Calculated properties

When Ba2MnVO6 (Fm-3m) is calculated with PBE+U, the formation energy is -2.69 eV/atom.

When KCu7O4 (C2/m) is calculated with PBE+D3(BJ) (remark: doubtful: it includes the strain energy of another functional's geometry), the formation energy is -0.44 eV/atom.